First-principles data

Task: estimate the r2SCAN+rVV10 result for TiSn₃S₇Te (P3m1, no. 156).
Answer: density 4.500 g/cm³, mean distance to the nearest neighbour 2.574 Å, lattice constant a 3.653 Å, lattice constant c 24.14 Å and mean distance from the Ti site to its 6 nearest neighbours 2.481 Å

Task: estimate the DFT-PBEsol result for BaPr₂Sc₂O₇ (I4/mmm, no. 139).
Answer: density 6.158 g/cm³, mean distance to the nearest neighbour 2.149 Å, lattice constant a 4.049 Å, lattice constant c 20.43 Å and mean distance from the Ba site to its 12 nearest neighbours 2.989 Å